{"formula": "monoclinic Ni6PtPd3", "sg": "Cm, monoclinic", "case": "Cm-type order, 36% pairs of dissimilar atoms", "xc": "HISS", "calculated VBM–CBM gap [eV]": 0.00}
{"formula": "cubic FeHf3", "sg": "Pm-3n, cubic", "xc": "HISS", "remark": "not the ground state", "calculated VBM–CBM gap [eV]": 0.00}
{"formula": "tetragonal CoRh2Ge", "sg": "I4/mmm, tetragonal", "xc": "HSE06", "calculated VBM–CBM gap [eV]": 0.00}
{"formula": "VFeIrNi", "sg": "Pmmm", "case": "-1% biaxial strain in the (001) plane", "xc": "optB86b-vdW", "remark": "doubtful", "calculated VBM–CBM gap [eV]": 0.00}
{"formula": "La2Zr2O7", "sg": "Fd-3m", "case": "at 6 GPa", "xc": "HSE12", "calculated VBM–CBM gap [eV]": 6.15}
{"formula": "C5H13Cl3N2Mg", "sg": "P21", "xc": "HSE06+D3", "calculated VBM–CBM gap [eV]": 6.96}
{"formula": "C30H16N9", "sg": "P-1", "case": "at 2 GPa", "xc": "HSE06+D3(BJ)", "remark": "doubtful: the run may have ended in a false, metastable or unconverged electronic or spin state", "calculated VBM–CBM gap [eV]": 0.00}
{"formula": "trigonal Nb2FeCa3O9", "sg": "P-3m1, trigonal", "xc": "sX-LDA", "calculated VBM–CBM gap [eV]": 0.00}